Simulation summary

Ti5Co (P63/mmc) | PBEsol | lowest optical phonon at the zone centre (negative if imaginary) 73.92 cm⁻¹